Computed values

Within RPBE//rev-vdW-DF2, CH3C* on Ru(10-15) (1.35 nm² cell) (remark: a forced packing, past saturation) is found to have an average formation energy per adsorbate at a coverage of 12.6 nm⁻², relative to gas-phase CH4 and H2 of 3.06 eV.